First-principles data

Compound, Space group, Case, Theory, Median mean free path of heat carriers [nm], Median heat-carrier speed [km s⁻¹], Median lifetime of heat-carrying phonons [ps]
GdS2, "P2_1/c, No. 14", at 600 K, r²SCAN, 9.3, 2.4, 3.8